Computed values

[r2SCAN on r2SCAN+rVV10 geometries] freestanding anatase-phase (I41/amd) TiO2 nanosheet with (100) faces and 8 cation layers, p(2×1), 2 × (3 O → 2 N) per face per 72 Å² cell (remark: not checked against measurements; these methods wrongly put other TiO2 phases below rutile): energy relative to the bulk rutile (P42/mnm) phase and free NH3 and H2O at 0 K = 783.2 meV per cation, energy of the crystal that it was cut from relative to the bulk rutile (P42/mnm) phase = -42.5 meV per cation